| compound | space group | system | method | remark | result |
|---|---|---|---|---|---|
| BaSrCuO3 | C2/m | C2/m order with 44% unlike pairs | PBE+U | doubtful: it includes the strain energy of another functional's geometry | relative energy vs. the C2/m ordering with 56% heteroatomic pairs -1.079 meV per atom |
| CsNaO8I2 | R-3m | - | PBEsol | - | effective mass of electrons 0.60 m0 |
| In3Al2P4Sb | Cm | - | PET-OMAD-S (machine-learned potential) | - | lowest optical phonon frequency at Γ (imaginary shown as negative) 54.71 1/cm |
| AgCu2Sn | Pm | +1.2% uniaxial strain along [001] | PET-OMAD-S (machine-learned potential) | - | V/N 15.4 Å^3/atom |
| BaGa2 | P4/nmm | - | PBEsol | - | density 5.685 g cm⁻³; ⟨d<sub>NN</sub>⟩ 2.919 Å; lattice constant a 4.584 Å; lattice parameter c 7.694 Å; average distance from the Ga site to its 4 nearest neighbors 2.720 Å |
| WO2 | - | sheet | PBEsol | - | effective mass of electrons 0.37 m0 |
| thallium lead triiodide | Pm-3m | - | revPBE | without LO-TO splitting | highest optical phonon frequency at Γ 50 1/cm |
| Mg<sub>5</sub>O<sub>6</sub>Sn | Cmmm | at 5 GPa | PBEsol | - | V/N 10.5 Å^3/atom |
| FeNi<sub>3</sub>Si<sub>4</sub> | R3 | - | MACE-MPA-0 (machine-learned potential) | - | elastic stiffness c44 97.56 GPa; Poisson's ratio from the Hill-averaged bulk and shear moduli 0.304; longitudinal wave speed c<sub>L</sub> in a polycrystal 7.096 km s⁻¹; polycrystalline shear wave velocity 3.763 km s⁻¹; Debye temperature from elastic constants 564.0 K |
| CrLi<sub>2</sub>Mn<sub>2</sub>O<sub>7</sub> | P-1 | - | PBE+U | - | lattice constant a 5.987 Å; unit cell dimension b 6.515 Å; lattice parameter c 7.684 Å |
| MoRe | P3m1 | at 16 GPa | PBE | - | density of states within about 0.2 eV of the Fermi energy 1.093 states/eV per atom; average Fermi velocity 3.842 10⁵ m/s |
| Al<sub>2</sub>Ga<sub>4</sub>InN<sub>8</sub>Sc | I-4m2 | - | PBEsol | - | calculated E<sub>gap</sub> 1.73 eV |